DFT results

triclinic zinc orthovanadate [No. 2] | r2SCAN | net magnetic moment 0.00 μB/atom
monoclinic BeN$_4$Ta$_2$Zr [No. 10], rich: N | r2SCAN | surface energy of the lowest termination of the easiest face at the N-rich limit 1.49 J/m² | work function of the lowest termination of the easiest face at the N-rich limit 3.92 eV
hexagonal C$_2$IrMo$_3$ [No. 187] | r2SCAN | density 11.73 g/cm³ | cohesive energy 6.71 eV/atom | states at Fermi level 0.326 per eV per atom
orthorhombic cesium auride oxide [No. 62] | HSE06 | computed band gap 1.06 eV
TaHS2 [R3m] | r²SCAN+rVV10 | computed least direct gap 2.48 eV
hexagonal La$_5$SeSn$_3$ [No. 193] | r²SCAN+rVV10 | volume 31.7 Å³/atom
hexagonal MoNbSi [No. 189] | r2SCAN | computed band gap 0.00 eV
orthorhombic AgRa$_6$S$_5$ [No. 63], (1 5 1) face | r²SCAN+rVV10 | work function 1.79 eV
hexagonal Mg$_4$PoSe$_3$ [No. 187] | QSGW with the vertex | band gap by QSGW with the vertex 1.63 eV | least direct gap by QSGW with the vertex 1.63 eV
trigonal MgN$_3$Ti$_2$ [No. 164] | r2SCAN | net magnetic moment 0.00 μB/atom
La3SbTe3 [R3c] | PBEsol | volume 30.9 Å³/atom
monoclinic AlCo$_3$Ga$_4$Ir$_2$ [No. 12] | r2SCAN | density 11.45 g/cm³ | energy above competing phases 44 meV/atom | cohesive energy 4.73 eV/atom | states at Fermi level 0.27 per eV per atom
Rb2Cu2HfTe4 [P42/mcm] | HSE06 | computed least direct gap 2.32 eV
Sr2HgTe2 [P4/nmm] | r²SCAN+rVV10 | net magnetic moment 0.00 μB/atom
rhombohedral NiO$_6$V$_3$ [No. 146], (01$\bar{1}$2) face | r2SCAN | surface energy 1.30 J/m2
monoclinic F$_{11}$Sr$_3$Ta [No. 14] | HSE06 | computed least direct gap 7.07 eV
TlSbO2 [Pbcm] | r²SCAN+rVV10 | volume 20.6 Å³/atom
orthorhombic Se$_2$Si$_3$TeZr$_3$ [No. 59] | r²SCAN+rVV10 | formation energy -1.11 eV/atom
orthorhombic B$_3$TaW$_2$ [No. 63], (1 0 1) face | r2SCAN | work function 4.60 eV
monoclinic MoO$_6$Te [No. 7] | r²SCAN+U | formation energy -1.46 eV/atom
Y11W12SbO48 [Cm] | r²SCAN+U | volume 13.1 Å³/atom
orthorhombic CsS$_3$W [No. 71] | r²SCAN+rVV10 | net magnetic moment 0.00 μB/atom
SmAgS2 [Pnma] | HSE06 with spin-orbit coupling where it matters, at 300 K (remark: without spin-orbit coupling) | density-of-states mass of the holes in HSE06 0.89 mₑ
tetragonal Cs$_2$FO$_4$SrTa [No. 129] | r2SCAN | density 4.72 g/cm³ | cohesive energy 5.45 eV/atom
monoclinic CdI$_5$Zn$_2$ [No. 12], neutral cadmium vacancy (VCd), Cd-rich limit | r²SCAN+rVV10 | formation energy 0.96 eV
Mg3FeSi4O12 [Pm] | r²SCAN+U (remark: the magnetic order is undecided) | largest atomic moment 3.44 μB | magnetisation 0.00 T | lead of parallel spins over the best other order 0.0 meV per magnetic atom
tetragonal Cs$_2$F$_{10}$K$_2$Ni$_3$ [No. 139] | r²SCAN+rVV10 | density 4.72 g/cm³ | energy above competing phases 6 meV/atom | cohesive energy 4.29 eV/atom
rhombohedral Cl$_{12}$Mo$_6$S$_{14}$Ti [No. 166] | r²SCAN+D4 | net magnetic moment 0.00 μB/atom
tetragonal PdTeZr [No. 129] | r2SCAN | volume 21.5 Å³/atom
orthorhombic BiNO$_5$Pb [No. 20] | the study of doping limits (r²SCAN+rVV10, against HSE06's band edges) | n-type doping limit below the conduction-band bottom 1.60 eV
rhombohedral vanadium diboride [No. 166], (10$\bar{1}$4) face | r2SCAN | work function 4.36 eV; vs observed: VB2 (P6/mmm): work function 3.88 eV (probably effective work function, thermionic emission)
tetragonal C$_4$Sc$_4$Zr [No. 87] | r2SCAN | density 4.06 g/cm³ | energy above competing phases 180 meV/atom | cohesive energy 6.35 eV/atom | states at Fermi level 0.61 per eV per atom